r2SCAN meta-GGA run on amorphous InGaZnO4 (cooled at 270 K/ps), Zn atom (bonded to 4 O at 1.91 to 2.04 Å), defect-free, quenched sample 8 (remark: such values missed their lab check; a learned potential made the glass) finished: ⁶⁷Zn quadrupole coupling constant (C_Q) = -25.7 MHz, asymmetry ηQ of the quadrupole coupling tensor = 0.52